Computed values

compound, space group, case, functional, remark, result, measured
Ta4GaTeSe3S4, R3m, -, HSE06, -, calculated bandgap energy 0.00 eV, -
FeCoNi, Pnma, "(001) surface, 7.4 Å film", HSE06, -, DOS within ~0.2 eV of E_F 0.257 states/eV per atom; spin polarization around the Fermi energy -3.80 %; largest atomic spin magnetic moment 3.408 μB, -
MgZn2O3, #20, "(110) slab, thickness t = 8.6 Å", LDA, -, E_vac − E_CBM 5.11 eV, -
Mg2MnNi3, #194, -, PBEsol+DMFT, -, largest long-lived d-shell local moment in the paramagnetic state 3.133 μB; largest instantaneous d-shell magnetic moment 3.352 μB, -
gamma′-trinickel aluminide, -, -, MACE-MPA-0 (machine-learned potential), -, formation energy from the elements -0.43 eV per atom, formation enthalpy -0.3967 eV/atom
Ag2HgGeSe4, #121, "(100) slab, thickness t = 14.7 Å", HISS+SOC, -, calculated bandgap energy 1.38 eV, -
V4CrCo, P4/mmm, "(110) surface, 4.1 Å film", r2SCAN, -, mean nearest-neighbour (NN) spacing 2.304 Å; geometric slab thickness excluding atomic radii 2.021 Å; shortest interatomic distance 2.295 Å, -
HfTa2SnSe8, #10, "free-standing 2D crystal, 1-layer", r2SCAN+rVV10, -, work function φ 5.30 eV, -
WCrO4, #65, -, r2SCAN, not the ground state, unit-cell parameter a 6.459 Å; b lattice parameter 6.711 Å; unit-cell parameter c 2.908 Å, -
TiCu5, F-43m, "Mn substituting for Ti, 1 in 4", r2SCAN, doubtful, total magnetic moment per cell 3.856 μB, -
Mo3Al8, #12, "Au_Al center (site 4 of 4), 1 out of 24", r2SCAN, -, substitution energy 1.68 eV, -
La2Ni2Ga, #65, "(110) slab, thickness t = 11.3 Å", r2SCAN, -, DOS within ~0.2 eV of E_F 0.688 states/eV per atom, -
CsPtF6, -, "(11-20)-oriented film, ~8 Å thick, indexed on the ordered crystal's axes, outermost F replaced by Br", HISS+SOC, -, calculated bandgap energy 0.00 eV, -
Mn3Co, #225, -, PBEsol+DMFT, -, largest long-lived d-shell local moment in the paramagnetic state 3.423 μB; largest instantaneous d-shell magnetic moment 3.615 μB, -
CdHgZn6Se8, #8, -, MACE-MPA-0 (machine-learned potential), -, Voigt–Reuss–Hill shear modulus 20.61 GPa; Hill-averaged Young's modulus 54.66 GPa; maximum phonon frequency at Γ (simulation cell) 222.1 cm⁻¹; Poisson's ratio (Hill) 0.326; longitudinal wave velocity of the polycrystalline aggregate 3.815 km/s; v_t (polycrystal) 1.940 km/s, -
Ba4As2O, #107, "(100) slab, thickness t = 5.1 Å", SCAN+rVV10, -, valence band maximum below the vacuum level 2.24 eV, -
lithium triniobate, #8, "Mg_Li center, 1 out of 4", HSE06, doubtful, total magnetic moment per cell 1 μB, -
LaRhGa3, #107, "(100) slab, thickness t = 8.6 Å", PET-OMAD-S (machine-learned potential), -, surface formation energy 1.04 J m⁻², -
Zr3Ti2NbN6, #156, -, v2-sregTM, -, DOS within ~0.4 eV of E_F 0.394 states/eV per atom, -
In2Si2O7, Fd-3m, -, SevenNet-0 (machine-learned potential), -, formation energy from the elements -2.15 eV per atom, -
MgCd4Se5, I-4, "(100) surface, 4.8 Å film", HSE06, -, mean nearest-neighbour (NN) spacing 2.512 Å; geometric slab thickness excluding atomic radii 3.877 Å; shortest interatomic distance 2.473 Å, -
CoSeS, P3m1, "sheet, 1 layer", rVV10, doubtful, work function φ 5.42 eV, -
MgY2Rh4P3, #21, "Lu_Y center, 1 out of 6", r2SCAN, -, substitution energy 0.25 eV, -
RhGeTe, Pbca, "(001) surface, 11.5 Å film", r2SCAN, -, E_vac − E_CBM 4.82 eV, -
tantalum tetratelluride, #124, -, PBEsol, -, formation energy from the elements -0.27 eV per atom, -
Co3Ni2, #166, "(11-20) slab, thickness t = 6.1 Å", PBEsol, -, work function φ 4.58 eV, -
Ba4ZrTa3O12, #166, -, MACE-MPA-0 (machine-learned potential), -, volume 15.4 A^3/atom, -
Cu4MnTe3Se, #8, -, PET-OMat-S (machine-learned potential), -, v_t (polycrystal) 1.651 km/s; θ_D from the mean sound velocity 195.4 K, -
La9Al3N2, #164, -, r2SCAN, -, DOS within ~0.4 eV of E_F 0.810 states/eV per atom, -
Cs2Y2S3Te, #156, "(11-20) slab, thickness t = 4.1 Å", HSE06, -, calculated minimum direct band gap 3.246 eV, -
Fr2MoOCl5, #107, "(100) slab, thickness t = 14.5 Å", HSE06, -, calculated bandgap energy 2.61 eV, -
MgCd5S2Se4, #146, "P_Se center (next to 3 Cd and 1 Mg), 1 out of 8", LDA, doubtful: it includes the strain energy of another functional's geometry, substitution energy 2.42 eV, -